DFT results

At the DFT (PBEsol) level, Sn substituting for Zn (4-fold site) in La2ScZn3Ga4 (C222) (1 in 9) shows a density of states within about 0.4 eV of the Fermi energy of 0.462 states/eV per atom.
According to DFT (PBEsol), P(Co)^0 in cobalt ruthenium phosphide (CoRuP2) (P21/m, no. 11) (periodic cell with 32 atoms) has a density of states within about 0.4 eV of the Fermi energy of 0.428 states/eV per atom.
According to r2SCAN meta-GGA, Lu(Sc) in LaScTiIr2 intermetallic (I-4m2, no. 119) (1 in every 5 substituted) has a density of states within about 0.4 eV of the Fermi energy of 0.864 states/eV per atom.
According to HSE03, ZrAuCu intermetallic (P-6m2, no. 187) has a density of states within about 0.4 eV of the Fermi energy of 0.541 states/eV per atom.
At the mTASK level, a neutral Te-on-Ti antisite in ZrTiAs2Te2 (Imm2) (30-atom cell) shows a density of states within about 0.4 eV of the Fermi energy of 0.238 states/eV per atom.
According to BEEF-vdW, TaNi5 (Cmmm) has a density of states within about 0.4 eV of the Fermi energy of 0.867 states/eV per atom.
According to HISS, Be(Cu) in L12 AuCu3 (Pm-3m, no. 221) (1 in every 24 substituted) (remark: doubtful) has a density of states within about 0.4 eV of the Fermi energy of 0.225 states/eV per atom.
According to r2SCAN meta-GGA, V(Hf)^0 in yttrium hafnium antimonide (YHfSb) (P4/nmm, no. 129) (periodic cell with 24 atoms) has a density of states within about 0.4 eV of the Fermi energy of 0.705 states/eV per atom.